ωB97M-V/SMD//B3LYP-D4 predicts that the aqueous cleavage of the Si-N bond of Si(NH2)2F-NHSiH3 (a cluster model of silicon nitride) by water (helped by H2SO4) (3 further explicit waters, etchant at 1 mol/L, its parts already together, associative path) (remark: this method missed its lab check; probably overstates the barrier, as another protonated group would leave first; ωB97M-V's Si-N barriers are far below those from measured etch rates) has an effective activation Gibbs energy at 25 °C (maximum rise above the lowest preceding minimum, reactants included) of 76.4 kJ/mol and a common logarithm of the transition-state theory (TST) rate per bond per second with 1 molar pre-associated etchant at 25 °C of -0.6.
LC-ωPBE-D3(BJ)/SMD//B3LYP-D4 predicts that the Si(NH2)(OH)2-OSiH3 + OH⁻ reaction in water (Si–O cleavage, silicon oxynitride cluster model) (3 extra explicit H2O, [etchant] = 1 M, associative pathway) (remark: this method missed its lab check) has an effective activation Gibbs energy at 25 °C (maximum rise above the lowest preceding minimum, reactants included) of 44.5 kJ/mol and a base-10 logarithm of the per-bond Eyring rate in s⁻¹ at 25 °C and an etchant concentration of 1 mol L⁻¹ of 5.0.
ωB97M-V/C-PCM//B3LYP-D4 predicts that the aqueous cleavage of the Ge-O bond of Ge(OH)3-OSiH3 (a cluster model of SiGe's oxide) by acid hydrolysis with H3O⁺ (3 further explicit waters, etchant at 1 mol/L, associative path) (remark: this method missed its lab check; probably too high, as the hydronium must stay beside the bond) has an effective activation Gibbs energy at 25 °C (maximum rise above the lowest preceding minimum, reactants included) of 60.5 kJ/mol and a base-10 logarithm of the per-bond Eyring rate in s⁻¹ at 25 °C and an etchant concentration of 1 mol L⁻¹ of 2.2.
PBE0-D3(BJ)/SMD//B3LYP-D4 predicts that the cleavage of the Ge–Te bond by H3PO4 in water for the GeH2(OH)-TeGeH3 cluster model of GeTe (3 additional explicit water molecules, 1 M etchant, direct pathway without adduct formation) (remark: this method missed its lab check; the vibrations don't confirm a saddle) has an effective activation Gibbs energy at 25 °C (maximum rise above the lowest preceding minimum, reactants included) of 70.9 kJ/mol and a base-10 logarithm of the per-bond Eyring rate in s⁻¹ at 25 °C and an etchant concentration of 1 mol L⁻¹ of 0.4.
LC-ωPBE-D3(BJ)/SMD//B3LYP-D4 gives the aqueous cleavage of the Al-O bond of Al(OH)2(H2O)-OSi(OH)3 (a cluster model of a silicate of Al) by two HF (explicit solvation by 3 extra waters, 1 molar etchant in preassociated form, bond from metal to entering group formed first) (remark: this method missed its lab check; the metal has fewer neighbors than in many solids, so may react far more easily than its film; the metal may hold too few waters; ωB97M-V's barriers on metals are below measured ones; forms with a further bridge, which can be much lower, were left out) an effective activation Gibbs energy at 25 °C (maximum rise above the lowest preceding minimum, reactants included) of 40.8 kJ/mol and a common logarithm of the transition-state theory (TST) rate per bond per second with 1 molar pre-associated etchant at 25 °C of 5.6.
ωB97M-V/SMD//B3LYP-D4 predicts that the aqueous cleavage of the Ge-Cl bond of Ge(OH)3-Cl by HF2⁻ (3 further explicit waters, etchant at 1 mol/L, associative path) (remark: this method missed its lab check) has an effective activation Gibbs energy at 25 °C (maximum rise above the lowest preceding minimum, reactants included) of 15.5 kJ/mol and a base-10 logarithm of the per-bond Eyring rate in s⁻¹ at 25 °C and an etchant concentration of 1 mol L⁻¹ of 10.1.
ωB97M-V/SMD//B3LYP-D4 gives the cleavage of the B–O bond in the borosilicate glass model cluster B(OH)2–OSi(OH)3 by aqueous F⁻ (3 extra explicit H2O, [etchant] = 1 M, associative pathway) (remark: this method missed its lab check) an effective activation Gibbs energy at 25 °C (maximum rise above the lowest preceding minimum, reactants included) of 63.6 kJ/mol, a base-10 logarithm of the per-bond Eyring rate in s⁻¹ at 25 °C and an etchant concentration of 1 mol L⁻¹ of 1.7 and a log10 of the dilute-limit bimolecular TST rate constant per bond in M⁻¹ s⁻¹ at 25 °C of 1.7.
r2SCAN-D4/SMD//B3LYP-D4 gives the aqueous Ge(SiH3)3-SiH3 + F⁻ reaction (Ge–Si cleavage, SiGe cluster model) (3 additional explicit water molecules, 1 M etchant, direct pathway without adduct formation) (remark: this method missed its lab check; ωB97M-V's barriers for Ge and SiGe are far above those from measured etch rates) an effective activation Gibbs energy at 25 °C (maximum rise above the lowest preceding minimum, reactants included) of 185.3 kJ/mol and a base-10 logarithm of the per-bond Eyring rate in s⁻¹ at 25 °C and an etchant concentration of 1 mol L⁻¹ of -19.7.
PBE0-D3(BJ)/SMD//B3LYP-D4 gives the Ge–Si oxidation reaction between HO2⁻ and the GeH(SiH3)(OH)–SiH3 molecular cluster model of SiGe in aqueous solution (with 3 more explicit water molecules and 1 mol dm⁻³ etchant, oxidation in more than one step, not the most favourable route found) (remark: this method missed its lab check; the vibrations don't confirm a saddle; ωB97M-V's barriers for Ge and SiGe are far above those from measured etch rates) an effective activation Gibbs energy at 25 °C (maximum rise above the lowest preceding minimum, reactants included) of 42.5 kJ/mol.
ωB97M-V/C-PCM//B3LYP-D4 predicts that the Si–O cleavage reaction of SiH3-OH with HF2⁻ (solvent: water) (3 extra explicit H2O, [etchant] = 1 M, associative pathway) (remark: this method missed its lab check) has an effective activation Gibbs energy at 25 °C (maximum rise above the lowest preceding minimum, reactants included) of 57.3 kJ/mol and a base-10 logarithm of the per-bond Eyring rate in s⁻¹ at 25 °C and an etchant concentration of 1 mol L⁻¹ of 2.7.
PBE0-D3(BJ)/SMD//B3LYP-D4 gives the aqueous cleavage of the Si-O bond of Si(OSiH3)2(CH3)-OSiH3 (a cluster model of a low-k organosilicate) by HO2⁻ (keeping its O-O bond) (3 extra explicit H2O, [etchant] = 1 M, associative pathway) (remark: this method missed its lab check) an effective activation Gibbs energy at 25 °C (maximum rise above the lowest preceding minimum, reactants included) of 61.0 kJ/mol and a base-10 logarithm of the per-bond Eyring rate in s⁻¹ at 25 °C and an etchant concentration of 1 mol L⁻¹ of 2.1.
ωB97M-V/C-PCM//B3LYP-D4 predicts that Si–N bond cleavage in Si(NHSiH3)(OH)2-NHSiH3 (silicon nitride cluster model) via acid hydrolysis with aqueous H3O⁺ (extra explicit waters: 3, etchant: 1 M, mechanism: associative, path: alternative to the lowest found) (remark: this method missed its lab check; ωB97M-V's Si-N barriers are far below those from measured etch rates) has an effective activation Gibbs energy at 25 °C (maximum rise above the lowest preceding minimum, reactants included) of 49.1 kJ/mol.